Computed values

r2SCAN+rVV10 gives TiH2(101) on top of AlN(0001)A, coincidence cell 2 a shortest distance across of 1.74 Å and an interface dipole of -0.190 eV.

r2SCAN+rVV10 gives Hf(10-11) on top of rhombohedral CuAlO2(11-20) a shortest distance across of 2.00 Å and an interface dipole of 0.431 eV.

r2SCAN+rVV10 gives Co2FeAl(100) on top of LiOH(001) a shortest distance across of 2.09 Å and an interface dipole of 2.48 eV.

r2SCAN+rVV10 gives Pt2Si(101) on top of InN(10-10) a shortest distance across of 1.75 Å and an interface dipole of 0.306 eV.

r2SCAN+rVV10 predicts that Al(111) on top of MgI2(01-11), coincidence cell 4 has a shortest distance across of 3.11 Å and an interface dipole of -0.187 eV.

r2SCAN+rVV10 gives TiRe(110) on top of AlN(11-20) a shortest distance across of 1.98 Å and an interface dipole of 0.933 eV.

r2SCAN+rVV10 predicts that CrB(111) on top of AlN(10-10) has a shortest distance across of 1.64 Å and an interface dipole of 1.41 eV.

r2SCAN+rVV10 gives PtGe(001) on top of LiCl(100) a shortest distance across of 2.82 Å and an interface dipole of 1.05 eV.